First-principles data

[r²SCAN] RhLa₂NaO₆ in P2₁/c: O 2p orbital occupancy per atom = 4.8, oxygen 2p band centre (filled states only, valence band top at zero) = -2.67 eV
[r²SCAN] Sn₃Y₂Pb₃S₁₂ in Pmc2₁: Sn 5p orbital occupancy per atom = 2.0, S 3p orbital occupancy per atom = 4.7, sulfur 3p band centre (filled states only, valence band top at zero) = -2.14 eV
[r²SCAN+rVV10] C₇H₁₉Cl₂IrOP₂ in Pc: Ir 5d orbital occupancy per atom = 7.6, iridium 5d band centre (filled states only, valence band top at zero) = -2.50 eV, H 1s orbital occupancy per atom = 0.6, hydrogen 1s band centre (filled states only, valence band top at zero) = -4.50 eV, C 2p orbital occupancy per atom = 3.3, carbon 2p band centre (filled states only, valence band top at zero) = -4.56 eV
[r²SCAN] VNa₂As₂ in Ibam: V 3d orbital occupancy per atom = 3.8, vanadium 3d band centre (filled states only, valence band top at zero) = -1.62 eV, As 4s orbital occupancy per atom = 1.7, arsenic 4s band centre (filled states only, valence band top at zero) = -10.12 eV, As 4p orbital occupancy per atom = 4.1, arsenic 4p band centre (filled states only, valence band top at zero) = -1.99 eV
[r²SCAN] LaPd5Sn2 in Immm: La 5d orbital occupancy per atom = 2.0, barycentre of the filled part of the La 5d band referenced to the Fermi energy = -3.13 eV, La 4f orbital occupancy per atom = 0.2, barycentre of the filled part of the La 4f band referenced to the Fermi energy = -2.71 eV, Pd 4d orbital occupancy per atom = 9.3, barycentre of the filled part of the Pd 4d band referenced to the Fermi energy = -3.20 eV
[r²SCAN+U] Ti₂ScBa₃O₈ in P3̄m1: O 2p orbital occupancy per atom = 5.0, barycentre of the filled part of the O 2p band referenced to the Fermi energy = -6.05 eV
[r²SCAN] Ti4Ir5Ga in P4/mmm: Ga 4p orbital occupancy per atom = 2.3, barycentre of the filled part of the Ga 4p band referenced to the Fermi energy = -5.07 eV
[r²SCAN+rVV10] C₅H₃ClN₆Pd in C2/c: Pd 4d orbital occupancy per atom = 8.7, palladium 4d band centre (filled states only, valence band top at zero) = -1.56 eV, C 2p orbital occupancy per atom = 2.5, carbon 2p band centre (filled states only, valence band top at zero) = -5.30 eV, N 2p orbital occupancy per atom = 3.3, nitrogen 2p band centre (filled states only, valence band top at zero) = -4.44 eV